Simulation summary

diamond cubic Si (Fd-3m), S on Si's site next to Zn on Si's site, charge +1, spin 1/2, about Cs symmetry, nucleus: Si with 4 Si at 2.35 to 2.36 Å, 3.81 Å from the atom with the most spin, mean of 2 alike, the higher in isotropic coupling's size of 2 such by DD-PBE0 on HSE06 geometries (remark: probably depends on the cell's size) => ∫(ρ↑ − ρ↓) dV over the atom's Voronoi cell 0.018 electrons
homogeneous gas reaction in which TaH3Cl2 and SiH4 swap ligands to yield TaH4Cl and SiH3Cl by transition-state theory with Eckart tunneling on CCSD(T)//ωB97X-D3(BJ) (remark: not checked against measurements; its basis overbinds saddles with such heavy atoms, so the barrier is probably too low) => log10 of the bimolecular rate constant in cm³/(molecule·s) at 100 °C (high-pressure limit) -26.9, log10 of the bimolecular rate constant in cm³/(molecule·s) at 200 °C (high-pressure limit) -23.6, log10 of the bimolecular rate constant in cm³/(molecule·s) at 300 °C (high-pressure limit) -21.9, log10 of the bimolecular rate constant in cm³/(molecule·s) at 400 °C (high-pressure limit) -20.7
zinc oxide, substitutional vanadium on the Zn site, charge +1, spin 1, about C3v symmetry, nucleus: Zn with 4 O at 1.96 to 2.02 Å, 3.26 Å from the atom with the most spin, mean of 3 alike by PBEsol on HSE06 geometries => ⁶⁷Zn electric quadrupole coupling e²qQ/h 10.4 MHz, ∫(ρ↑ − ρ↓) dV over the atom's Voronoi cell 0.005 electrons
the reaction Al(CH3CH(CH2)CH3)2(Cp)* → Al(CH3CH(CH2)CH3)(Cp)* + CH3CH(CH2)CH3* on Al-terminated RuAl(100) by rev-vdW-DF2 (remark: this method missed its lab check; an adsorbate's ring lies on the surface, and has nearly left its metal) => forward barrier Ea,fwd, referenced to the adsorbed reactant 0.74 eV
HF-mediated Si–Ge bond scission in the SiGe model cluster Si(OH)2F-GeH3 in water, extra explicit waters: 3, etchant: 1 M, mechanism: associative by LC-ωPBE-D3(BJ)/SMD//B3LYP-D4 (remark: this method missed its lab check) => G(reactant complex) − G(separated reactants) at 25 °C 18.2 kJ/mol, relative Gibbs free energy of TS1 (Si-F bond forming and 2 H transfers, 25 °C, separated reactants set to zero) 37.5 kJ/mol, Gibbs free energy of the first intermediate (adduct) relative to the separated reactants at 25 °C 29.0 kJ/mol, G_rel(TS2) at 25 °C (Si–Ge bond rupture, isolated reactants = 0) 80.4 kJ/mol, free energy of intermediate 2, with the bond cleaved and a new group on the centre, relative to the isolated reactants at 25 °C 65.8 kJ/mol, free energy of the product complex with respect to the isolated reactants at 25 °C -88.2 kJ/mol
otherwise clean pseudomorphic Si0.5Ge0.5(001)-2×1 on Si (−2.0% in-plane strain), reaction AsH2* → AsH* + H* (decomposition of an adsorbed fragment; the group's H moves to a surface Si atom that is two bonds from its site, and its As atom bonds to a surface Ge atom that is two bonds from its site) at the two atoms of one dimer (Si-AsH2 and Si-H), 2.36 nm² surface cell by HSE06-D3(BJ)//r²SCAN+rVV10 (remark: r2SCAN+rVV10 missed its lab check on barriers; a state with two lone dangling bonds may have a lower, spin-polarized form; its electronic state is in doubt; one random arrangement of the alloy; the reference surface relaxed to a lower form) => reverse activation barrier Ea(rev) 0.91 eV
a Si vacancy with added 4 H near the interface of Si3N4 on Si(001), 1.2 Å into the Si from interface 1 by HISS (remark: one site in one model; includes a wider rearrangement of the stack; the carrier is trapped on other atoms nearby; not checked against measurements) => passivation energy relative to H2 molecules (negative if exothermic) with the Fermi level at Si midgap -2.89 eV
AlH(CH3)* on Al-terminated NiAl(100) by rev-vdW-DF2 (remark: this method missed its lab check) => formation energy relative to Al(s) and CH4(g) -0.80 eV
amorphous indium gallium zinc oxide with an atomic ratio of In:Ga:Zn = 3:2:1, O atom (neighbours Ga at 1.87 Å (which has 4 O), In at 2.08 Å (5 O), Zn at 2.08 Å (5 O), In at 2.20 Å (6 O)), quenched, defect-free, sample ID 8, 1 eV broadening applied, energy calibrant: measured ZnO peak by LAK with a full core hole on r²SCAN geometries (remark: not checked against measurements; a learned potential made the glass) => X-ray absorption cross-section σ at O K-edge peak 1 of 2 1.16 Mb, σ_peak (O K-edge, 2nd of 2 peaks) 0.45 Mb
Cu(hfac)2 adsorbed on Al-terminated θ-CuAl2(001) precovered with 10.9 H per nm², 1.83 nm² cell, hfac: hexafluoroacetylacetonate by optB88-vdW//rev-vdW-DF2 (remark: the same calculation in rev-vdW-DF2 missed its lab check on clean surfaces; the surface itself rearranges; the layer rearranges into a higher form than its reference, and a lower one may exist; it may split as it lands) => ΔE_ads (negative for stable adsorption) -5.35 eV, coverage-induced change in adsorption energy from the clean surface (positive if weaker) 1.25 eV
the gas-phase dissociation Hf(OMe)4(PMe3) → Hf(OMe)4 + PMe3 by B2GP-PLYP-D3(BJ)//ωB97X-D3(BJ) (remark: not checked against measurements) => BDE at 0 K 0.59 eV
initially bare Mo(110), then modified (added Cl: 1.2 per nm²), recoil ejection of Cl from the surface, kick along the outward normal to the Cl atom, which has 3 Cl-Mo bonds to the surface and is outermost, 0.84 nm² cell at 0 K, one trajectory after a recoil of 4.639 eV by r²SCAN molecular dynamics => rise in potential energy 10.36 fs into the simulation 0.62 eV, rise in potential energy 22.64 fs into the simulation 1.66 eV, rise in potential energy 37.2 fs into the simulation 2.55 eV, rise in potential energy 51.69 fs into the simulation 3.11 eV, rise in potential energy 72.54 fs into the simulation 3.57 eV, rise in potential energy 97.24 fs into the simulation 3.82 eV
O vacancy with added NH near the interface of SiO2 on Si(001) (model 2), 0.8 Å from interface 1 on the Si side by r2SCAN (remark: one site in one model; not checked against measurements) => Eb (positive if bound) relative to an isolated NH radical at fixed charge 0 5.05 eV, binding energy (bound if positive) w.r.t. the free NH radical, p-type limit with EF at the VBM of Si 5.05 eV, passivation energy relative to a free NH radical (positive for binding), mid-gap Fermi level in Si 5.05 eV, NH binding energy vs. the free radical, positive when bound, EF at the Si CBM 5.05 eV
h-boron nitride, nearest-neighbor C_N–C_N pair, spin-1/2 center in the +1 charge state, approximate point group C2v, lattice fixed to experiment by PBEsol on HSE06 geometries => total spin-up minus spin-down population of the B atoms 0.09 electrons, total spin-up minus spin-down population of the C atoms 0.37 electrons, total spin-up minus spin-down population of the N atoms 0.54 electrons
a single Ti adatom on Ru(0001) under 1.5% of biaxial tension by RPBE (remark: the same calculation in r2SCAN+rVV10 missed its lab check on metal adatoms) => E_ads (vs. isolated atom, negative = bound) -5.671 eV
rutile-structured TiO2 with 2 gallium substituted for titanium and 1 missing oxygen atom per 8 formula units, (110) layer lattice-matched by strain to SnO2, lowest in energy of the arrangements tried, space group P1, parent rutile cell axes with a ≤ b by r²SCAN+rVV10 (remark: not checked against measurements; for one orientation of the dopants; the film keeps a shear from its dopants' order) => lattice parameter along the a axis 4.543 Å, unit-cell edge length b 4.584 Å, c lattice parameter 3.201 Å
breaking of the silicon–silicon bond in Si(OH)3-Si(SiH3)2GeH3 (a molecular model of SiGe) by the HF2⁻ ion in water, extra explicit waters: 3, etchant: 1 M, mechanism: associative by r²SCAN-D4/SMD//B3LYP-D4 (remark: this method missed its lab check) => Gibbs energy of activation at 25 °C taken as the largest increase from the reactants or any preceding minimum 36.3 kJ/mol, log10 of the reaction rate per bond in 1/s from the Eyring equation at 25 °C with 1 M etchant 6.4
gaseous InMe(NEt2), name: (diethylamido)(methyl)indium by binary-encounter-Bethe (BEB) theory on Hartree-Fock orbitals with an ωB97M-V threshold (remark: this method missed its lab check) => maximum total ionisation cross section by electron impact 20.3 Å²
CH3 adsorbed on Al/Sc-terminated Al3Sc(111) precovered with 10.3 Sc per nm², 1.16 nm² cell by optB88-vdW//rev-vdW-DF2 (remark: the same calculation in rev-vdW-DF2 missed its lab check on clean surfaces) => ΔE_ads (negative for stable adsorption) -2.84 eV, coverage-induced change in adsorption energy from the clean surface (positive if weaker) -0.70 eV
gallium arsenide, nearest-neighbor B_Ga–Cu_Ga pair, charge -2, Cs symmetry, local vibrational mode: the highest of 3 by HSE06 at r²SCAN's lattice => harmonic vibrational frequency (64-site supercell, single k-point) 550 cm-1
Ga-Zn-O in the amorphous phase (Ga:Zn at. ratio 5:1), Zn atom (neighbours O at 1.91, 2.00 and 2.12 Å; H at 1.73 Å; nearest metal Ga at 3.24 Å; 1.73 Å from the defect) at an O vacancy holding one H (charge 0; as H on metal; the missing O was bonded to 2 Ga and 1 Zn; nearest metals Ga at 1.6 Å, Ga at 1.9 Å, Zn at 2.3 Å, Ga at 3.0 Å and Ga at 3.3 Å) by r2SCAN (remark: not checked against measurements; a learned potential made the glass; the isotropic part lacks core polarization; this form is never the stable one in HSE06) => isotropic ⁶⁷Zn hyperfine coupling constant 117 MHz, smallest-magnitude ⁶⁷Zn A-tensor principal component 109 MHz, principal value of A(⁶⁷Zn) with the second-largest magnitude 112 MHz, largest-magnitude principal value of the ⁶⁷Zn hyperfine tensor 131 MHz
reaction Hf(cyclo[CCHCHCHCH])Cp(NH)Cl* → Hf(cyclo[CCHCHCHCH])(NH)Cl* + (Cp)* on Hf/N-terminated HfN(100) by rev-vdW-DF2 (remark: this method puts whole depositions too far uphill) => surface reaction energy ΔE, each adsorbate in its own cell -0.41 eV
gaseous IrHCl2, name: dichlorohydridoiridium by binary-encounter-Bethe (BEB) theory on G0W0 levels//ωB97X-D3(BJ) (remark: not checked against measurements) => maximum total ionisation cross section by electron impact 13.5 Å², electron energy at the ionization cross section maximum 70 eV
zinc-blende ZnS (F-43m, cubic), S_Zn, total magnetic moment 0 μB for q = 0 and 1 μB for q = -1 by DD-r²SCAN + one-dimensional multiphonon theory with HSE06 coupling (remark: a lower electronic state was found; the carrier changes its orbital on the way; one vibration describes it poorly; from an extrapolated curve; such values missed their lab check badly, and real capture can be far faster) => direct nonradiative multiphonon electron capture cross section at room temperature, initial charge state 0 2.5e-16 cm²
bixbyite indium oxide, Ni_i, charge state +2, 2 unpaired electrons, free-carrier scattering neglected, defect concentration 1 × 10²⁰ cm⁻³ by PBEsol (partly with r²SCAN force constants) + T-matrix and Boltzmann transport (remark: the same calculation in r2SCAN missed its lab check on dopants that give free carriers; the defect's scattering is probably a little low; leaves out scattering by the defect's spin or reorientation) => reduction in lattice thermal conductivity at room temperature 18 %, added lattice thermal resistivity Δ(1/κL) at room temperature 17 m K/kW
AlN(10-10), with one OH on each top Al and one H on each top N, etch step *Al + *NH2 + HBr(g) → *Al-Br + NH3(g) (HBr turning NH2 into NH3; once the site has reacted with 1 HBr), 0.93 nm² cell by HSE06-D3(BJ)//r²SCAN+rVV10 (remark: not checked against measurements; the surface is metastable, as it has a lower form) => overall reaction energy (isolated reactants to isolated products) 0.18 eV
amorphous indium gallium zinc oxide with an atomic ratio of In:Ga:Zn = 1:3:6, Zn atom (with a share of the trapped electrons; neighbours O at 1.99, 2.04 and 2.09 Å; nearest metal Ga at 2.36 Å; 4.92 Å from the defect) at interstitial H (charge -1; as a hydroxyl; nearest metals Zn at 2.4 Å, Ga at 2.4 Å, Ga at 2.6 Å, Ga at 2.8 Å and Zn at 3.1 Å) by r²SCAN ΔSCF (remark: not checked against measurements; a learned potential made the glass; metals trap two of the electrons, and in HSE06 such forms are almost never as stable as charge +1; without the cell's charged background, about 0.2 eV higher per unit of positive charge) => Zn 2p XPS binding energy shift vs. the mean over Zn atoms in the defect-free film -0.05 eV
gas-phase TS for protolytic formation of WBrCl5 from WCl6 and HBr with release of HCl, singlet-state reaction by ωB97X-D3(BJ) => r(H–Cl) for the bond being formed 1.69 Å, H–Cl Mayer bond order (forming bond) 0.30
ordered In0.25Al0.75As (P-43m, cubic), K_i, atomically ordered alloy by HSE06 => shortest K–Al separation, defect charge +1 2.77 Å
reconstructed bare monoclinic HfO2(001) with O then replaced by S at 2.8 per nm², recoil ejection of S from the surface, T = 0 K, cell area A = 1.06 nm², E_recoil = 8.662 eV, outward and ⊥ surface, outermost S bound to 2 substrate Hf atoms, single trajectory by r²SCAN molecular dynamics => surface-normal KE of S (t = 92.17 fs) 0.72 eV
HfF4(100) with a single extra HfF4 formula unit, reaction HfH2* + F* + H2(g) → HfH3* + HF(g) at the added Hf atom (originally bonded to 6 F), 1.52 nm² surface cell by HSE06-D3(BJ)//r²SCAN+rVV10 (remark: not checked against measurements) => ligand uptake energy (negative = exothermic) 1.79 eV
amorphous In-Ga-Zn oxide (In:Ga:Zn = 10:1:1), In atom (bonded to 6 O at 2.07 to 2.56 Å), defect-free, quenched sample 5 by HSE06 on r²SCAN geometries (remark: such values missed their lab check, which had only other elements; a learned potential made the glass) => QCC C_Q for In-115 -209 MHz